Crystal & Symmetry & Functional & V/N [Å³/atom] \\
\hline
TaNb5W & Cm & DFT-r2SCAN & 17.7 \\
Pd2Pt2SiGe & Imma & DFT-r2SCAN & 15.5 \\
B$_{4}$Te$_{3}$SeS$_{4}$ & P1 & rVV10 & 25.1 \\
AgBa$_{4}$As & P2/m & DFT-r2SCAN & 52.4 \\